First-principles data

- BeNH (beryllium imide) (P4/nmm, no. 129): BSE on r²SCAN beryllium K-edge XANES linear dichroic signal 6.9 Mb, energy of the first Be K-edge peak below the conduction band minimum (BSE) 1.2 eV
- BeLi4N2 (Immm, no. 71): BSE on r²SCAN beryllium K-edge XANES linear dichroic signal 11.000 Mb, energy of the first Be K-edge peak below the conduction band minimum (BSE) 0.3 eV